Computed values

Al(CH$_3$CH(CH$_2$)CH$_3$)Cl adsorbate on the Al$_3$Ti(110) slab with a terminating Al layer by optB88-vdW//rev-vdW-DF2 (remark: the same calculation in rev-vdW-DF2 missed its lab check) -> ΔE$_{form}$ (ref. Al(s), CH$_4$(g), HCl(g), H$_2$(g)) -0.07 eV